First-principles data

Formula	Case	Theory	Remark	Energy referenced to the AbbA BccB configuration [meV per unit cell]	d_int (distance between the layers' facing atomic planes) [Å]
bilayer of GaSe-type In2SeTe (Se-In-In-Te from the bottom) in AbbA CaaC stacking	site letters run upward through the stack, cations lowercase and anions uppercase	rev-vdW-DF2	not checked against measurements; sensitive to the choice of valence shells	6.65	3.144
AbbA AbbA-stacked parallel bilayer GaS	in-plane lattice strained +2% along both axes, site letters run upward, cations lowercase and anions uppercase	optB86b-vdW	not checked against measurements	71.57	3.731